Formula & Symmetry & Theory & Remark & Result \\
\hline
Ti$_2$Rh$_3$Zn & P4/mmm & r²SCAN & - & reflectance (450 nm) 52 %; reflectance (550 nm) 47 %; reflectance (633 nm) 46 %; reflectance (650 nm) 46 % \\
Ba2PdPt3Sb4 & P-4m2 & r²SCAN & - & electrons per atom (filled shells, Sb 5s) 1.7; band centre from the Fermi level (filled shells, Sb 5s) -9.69 eV; electrons per atom (filled shells, Sb 5p) 3.6; band centre from the Fermi level (filled shells, Sb 5p) -3.50 eV \\
Y$_2$ZrRu & Imm2 & r²SCAN & - & colour CIELAB (L*) 77; colour CIELAB (a*) 1; colour CIELAB (b*) 1; colour CIELAB (C*) 1 \\
CaCo$_2$SbN & Cmcm & r²SCAN & - & sizes of spin moments (with spin-orbit coupling, Co) 1.08 μB \\
WPd12Sn3 & P4/mmm & r²SCAN & - & sizes of spin moments (with spin-orbit coupling, W) 0.43 μB; net spin moment (with spin-orbit coupling) 0.61 μB per formula unit \\
La$_4$B$_2$CI$_5$ & C2/m & r²SCAN+rVV10 & - & states at Fermi level with spin-orbit coupling 0.11 per eV per atom \\
Na3Eu3Bi2Sb & P-62m & r²SCAN+rVV10 & - & field gradient Vzz (Na) 0.32 ×10²¹ V/m²; field gradient's asymmetry (Na) 0.90; quadrupole coupling size (Na) 0.809 MHz; highest NQR line (Na) 0.456 MHz; field gradient Vzz (Eu) 8.50 ×10²¹ V/m²; field gradient's asymmetry (Eu) 0.09 \\
La$_5$C$_2$Cl$_9$ & P$\bar{1}$ & r²SCAN & - & elastic constant (C45) 0.5 GPa; elastic constant (C46) 0.4 GPa; elastic constant (C56) 0.2 GPa \\
Y$_2$Pt$_6$GaB & R$\bar{3}$m & r²SCAN & - & states at the Fermi level per eV per atom of its element (Y 4d) 0.27; states at the Fermi level per eV per atom of its element (Pt 5d) 0.10; states at the Fermi level per eV per atom of its element (Ga 4s) 0.013; states at the Fermi level per eV per atom of its element (Ga 4p) 0.13; states at the Fermi level per eV per atom of its element (B 2p) 0.070 \\
CuAsSe & P-3m1 & r²SCAN & metallic, and in good metals electrons carry most of the heat & electronic thermal conductivity by Wiedemann Franz at 300 K (PBEsol) 15 W/(m K); bulk over shear modulus 3.44; longitudinal sound speed 4.20 km/s; transverse sound speed 1.92 km/s; mean sound speed 2.16 km/s; Debye temperature 232 K; minimum lattice thermal conductivity 0.58 W/(m K) \\
ZrRuRhZn & Pmmm & r²SCAN & - & reflectance (450 nm) 51 %; reflectance (550 nm) 52 %; reflectance (633 nm) 47 %; reflectance (650 nm) 46 % \\
Co$_2$GaGe & Fm$\bar{3}$m & r²SCAN & - & formation energy -0.1 eV/atom \\
La$_5$Au$_4$In & P4/mmm & r²SCAN & - & permittivity at 633 nm (ε1) -6.3; permittivity at 633 nm (ε2) 19 \\
CaCuP & I4$_1$md & r²SCAN & - & daylight through a 10 nm film 28 %; width of hyperbolic range 0.02 eV; mean interband ε2 from 800 to 2500 nm 0.66 \\
Cr(PO4)F & C2/c & r²SCAN with spin–orbit coupling & - & magnetic anisotropy constant 0.036 MJ/m³; magnetic anisotropy energy 0.018 meV per magnetic atom; spin magnetisation 0.29 T \\
Eu2Co(BO3)2 & C2/m & r²SCAN+U & - & site moments (Eu) 6.65 μB; site moments (Co) -2.38 μB \\